With PBEsol, we obtain for Cu3Nb2O8(001) surface in P-1, triclinic (film 17.3 angstroms in thickness) (remark: not the ground state) an E_vac − EF of 6.93 eV.

With LDA, we obtain for Mn5Rh(10-10) surface in P-62m, hexagonal (film 15.1 angstroms in thickness) (remark: doubtful: the cells may be in different spin or electronic states, so their differences needn't come from the stated change) an E_vac − EF of 4.57 eV.

Calculations on TiCrMnAl(110) surface in F-43m, cubic (film 8.4 angstroms in thickness) with PBEsol yield an E_vac − EF of 4.46 eV.

With HSEsol, we obtain for RhPt8Al2(001) surface in C2/m, monoclinic (film 11.8 angstroms in thickness) an E_vac − EF of 4.92 eV.

With mBEEF, we obtain for the (001) surface of SrRhAs in P213 (13.0 Å film) an E_vac − EF of 3.48 eV.

Calculations on the (100) surface of Pd6SnTe2 in I4mm (8.0 Å film) with HSE06 yield an E_vac − EF of 4.68 eV.

Calculations on Pd8Cu2In(100) surface in C2/m, monoclinic (film 19.8 angstroms in thickness) with HSE06 yield an E_vac − EF of 4.81 eV.

Calculations on Ta10Nb3(010) surface in P-1, triclinic (film 16.2 angstroms in thickness) with PBEsol yield an E_vac − EF of 3.95 eV.

With HISS, we obtain for Ni3CuAl2(110) surface in P4/mmm, tetragonal (film 8.2 angstroms in thickness) an E_vac − EF of 4.79 eV.

With HSE12s, we obtain for NiSb2(001) surface in Pa-3, cubic (film 9.3 angstroms in thickness) an E_vac − EF of 4.33 eV.

Calculations on a (010)-oriented film of NbMo4 (~9 Å slab cut parallel to {110} of the cubic parent structure, with Re occupying the outermost Mo sites) with LDA yield an E_vac − EF of 4.76 eV.

With WC, we obtain for a (100) film of CaNiPN (about 7 Å thick (on the ordered crystal's own axes)) an E_vac − EF of 2.82 eV.

With HSE06, we obtain for the (11-20) surface of HfCuZn in P-6m2 (12.8 Å film) an E_vac − EF of 4.48 eV.

With BEEF-vdW, we obtain for PdAu3Al(001) surface in C2/m, monoclinic (film 18.4 angstroms in thickness) an E_vac − EF of 4.80 eV.

With LDA, we obtain for VMoSi(10-10) surface in P-62m, hexagonal (film 11.5 angstroms in thickness) an E_vac − EF of 4.96 eV.

With PBEsol, we obtain for a (110)-oriented film of CrRh4 (approximately 13 Å thick, {210} in cubic notation) an E_vac − EF of 4.68 eV.